Simulation summary

Compound, Space group, System, Functional, Remark, Result
Li2HfN2, "P-3m1, No. 164", -, r²SCAN, -, net spin moment 0.00 Bohr magnetons per atom
Be2Ga2Al4O11(112) slab, "C2/c, No. 15", -, r²SCAN, -, surface energy γ 1.79 J/m^2
CoPd2Pt2(100) slab, "P2/m, No. 10", -, r²SCAN, -, surface energy γ 1.76 J/m^2
Ca4Fe14O25, "R32, No. 155", -, r²SCAN+U, -, calculated direct band gap 1.81 eV
(NH4)3CsSn4Cl12, "P1, No. 1", -, G0W0 from r²SCAN (with r²SCAN's spin-orbit coupling added), -, calculated Eg^dir (G0W0+SOC) 4.33 eV; calculated difference between the direct and fundamental band gaps (G0W0+SOC) 0.02 eV
NaSc2Zr2C3Cl2, "R-3m, No. 166", -, r²SCAN+rVV10, -, crystallographic density Dx 4.39 g cm⁻³; decomposition energy ΔEd (compound minus competing phases) 9 meV per atom; cohesive energy Ec 6.14 eV per atom; Fermi-level density of states 0.11 per eV per atom
CuCd2InSe4, "Cm, No. 8", -, r²SCAN+rVV10, -, net spin moment 0.00 Bohr magnetons per atom
Y6Hf5N9, "R3m, No. 160", -, r²SCAN, the magnetic order is undecided, net spin moment 0.00 Bohr magnetons per atom
MoCoB4, "Pmma, No. 51", -, r²SCAN, -, net spin moment 0.00 Bohr magnetons per atom
Ti3Si2B2, "P-6m2, No. 187", -, r²SCAN, -, ΔEf -0.76 eV per atom
NiAs-type PtSb, "P63/mmc, No. 194", slab: large, r²SCAN, −0.64 eV on another face, adsorption energy of CO calculated with the r²SCAN functional -0.89 eV
Zn3Al6SiP4Se8, "I-4, No. 82", -, r²SCAN, -, volume 22.4 A^3/atom